crystal & symmetry & system & method & remark & result \\
\hline
Ba3W2O9 & R-3c & Sc substituting for Ba, 1 in 6 & HSE06 & - & theoretical widest gap near the Fermi level 3.992 eV; theoretical gap between filled and empty levels 0.882 eV; net spin moment of the cell 1 μB; largest spin moment on one atom 0.206 μB \\
(1 0 0)-oriented triclinic copper tungstate surface & P$\bar{1}$ & 9.3 Å thin film & r²SCAN & not the ground state; doubtful: the run may have ended in a false, metastable or unconverged electronic or spin state & electron affinity 5.3 eV \\
Sc$_{4}$H$_{11}$F & Cm & neutral hydrogen vacancy (site 7 of 11), 32-atom host supercell & r2SCAN+D3(BJ) & doubtful: a label or description may not fit the structure that was computed & theoretical widest gap near the Fermi level 0.347 eV \\
Ca5Mg4Y & P4/mmm & (101) surface, 3.8 Å film & PBEsol & - & work function 3.1 eV \\
aluminum niobate & P2/c & - & LDA & - & theoretical widest gap near the Fermi level 3.114 eV; theoretical gap between filled and empty levels 3.114 eV \\
Sc4AgZn & P4/mmm & (110) surface, 4.6 Å film & r2SCAN+rVV10 & - & surface energy 1.3 J/m² \\
Ti$_{3}$Cu & Pm$\bar{3}$n & neutral titanium vacancy, 32-atom supercell, Ti-rich conditions & PBEsol & - & formation energy 2.2 eV \\
Rb$_{2}$Co$_{2}$NiS$_{4}$ & Fmmm & palladium substitutional on nickel, 1/4 substitution & HSE06 & - & theoretical widest gap near the Fermi level 1.961 eV; theoretical gap between filled and empty levels 1.961 eV; net spin moment of the cell 8 μB; largest spin moment on one atom 1.072 μB \\